Task: estimate the RPBE//r2SCAN+rVV10 result for ethanethiol adsorbed on bare Mo(110) (1.12 nm² cell) (remark: not checked against measurements).
Answer: adsorption energy of the intact molecule, negative when bound -0.87 eV

Q: What does r2SCAN+rVV10 give for tricarbonyl(trimethylenemethane)ruthenium adsorbed on a full inhibitor layer of trimethoxy(propyl)silane (bound by Si(nPr)(OMe)3 + H* → SiC5H13O2* + CH4O; 1.8 per nm²) on TiN(111) covered by a complete O layer continuing the N sublattice, with H on one third of the O atoms (cell footprint 1.62 nm²) (remark: not checked against measurements)?
A: The adsorption energy of the intact molecule, negative when bound is -0.64 eV.

Q: What does r2SCAN+rVV10 give for RuO4 adsorbed on a full inhibitor layer of CF3COOH (bound by CF3COOH → C2O2F3* + ½ H2; 6.1 per nm²), less one molecule per cell, on clean Cu(111) (cell footprint 1.48 nm²) (remark: not checked against measurements; the inhibitors move aside, over an unknown barrier)?
A: The adsorption energy of the intact molecule, negative when bound is -3.52 eV.

Task: estimate the r2SCAN+rVV10 result for bis(2,4-dimethylpentadienyl)ruthenium adsorbed on a full inhibitor layer of (dimethylamino)trimethylsilane (bound by SiMe3(NMe2) → SiC5H14N* + ½ H2; 1.9 per nm²), less one molecule per cell, on clean Ru(0001) (cell footprint 1.57 nm²) (remark: not checked against measurements; the inhibitors move aside, over an unknown barrier).
Answer: adsorption energy of the intact molecule, negative when bound -2.16 eV